At the RPBE ΔSCF on r2SCAN+rVV10 geometries level, a C atom (in C4H10N; bonded to 2 H, N and C; one of 2 alike) of the adsorbed product of the step Ta(NtBu)(NEt2)3 → Ta(NtBu)(NEt2)2* + NEt2* on bare TiN(100) surface (surface coverage 0.86 nm⁻²) (remark: not checked against measurements; the product may have lower forms; the hole is probably overscreened in this small cell) shows a core-level C 1s binding-energy shift (relative to C bonded to 2 H, N and C in gaseous Ta(NtBu)(NEt2)3, a mean over 6 such atoms, after adding the adsorbate-free surface's work function) of -1.82 eV.
At the r2SCAN+rVV10 on rev-vdW-DF2 geometries level, an ordered monolayer of the alcohol C10H5F17O (R-OH → RO* + ½ H2, R = 1H,1H,2H,2H-perfluorodecyl) on clean Ir(111) (remark: this kind of calculation missed its lab check) shows a packing density with the lowest energy per molecule (out of 2.24, 2.62 and 3.14) of 3.14 molecules/nm².
According to LAK on r2SCAN geometries, a Ga atom (bonded to 5 O at 1.85 to 2.01 Å) in amorphous Ga2O3 (a-Ga2O3) (defect-free, melt-quenched sample 6) (remark: such values missed their lab check; a learned potential made the glass) has a quadrupole coupling C_Q of ⁷¹Ga of -18.1 MHz.
At the r2SCAN on r2SCAN+rVV10 geometries level, one Ar atom in amorphous SiOₓ with x = 1.5 (modelled as Si44O66) (at one cell's bottleneck, in a ring of 6 Si and 6 O atoms, centred 1.95 Å from the nearest atom of the undisturbed glass, closest contact Ar to O 2.48 Å) (remark: not checked against measurements; the glass is a bond-switching model) shows a barrier to permeation (highest point of the easiest path through the glass, relative to the free gas) of 2.36 eV and a barrier to diffusion (highest point of the easiest path through the glass, relative to the lowest site) of 2.46 eV.